{"formula": "gaseous Co(Me-amd)(NH2NH)", "case": "Me-amd: N,N'-dimethylacetamidinate", "xc": "PW6B95-D3(BJ)//ωB97X-D3(BJ)", "remark": "a ground state's spin is unsure", "energy of the doublet relative to the quartet [kJ/mol]": -4.3}
{"formula": "gaseous Ir(CH3CH2O)F5", "xc": "ωB97M-V//ωB97X-D3(BJ)", "remark": "the doublet is spin-contaminated, so the true gap may be twice this; strong spin-orbit coupling is left out", "energy of the doublet relative to the quartet [kJ/mol]": 32.2}